Computed values

| Compound | Case | Functional | Magnetic moment within the In's atomic spheres (at 160.41 fs) [μB] | Magnetic moment within the In's atomic spheres (at 194.37 fs) [μB] | Magnetic moment within the In's atomic spheres (at 231.06 fs) [μB] | Magnetic moment within the In's atomic spheres (at 269.48 fs) [μB] |
|---|---|---|---|---|---|---|
| bare In₀.₅Ga₀.₅As(110) slab | recoil ejection of In from the surface, kick 25° from the outward normal at a random open azimuth to the In atom, which has 3 In-As bonds to the surface and lies 0.71 Å below the highest atom, 1.46 nm² cell at 0 K, one trajectory after a recoil of 6.46 eV | r²SCAN molecular dynamics | 0.00 | 0.00 | 0.10 | 0.15 |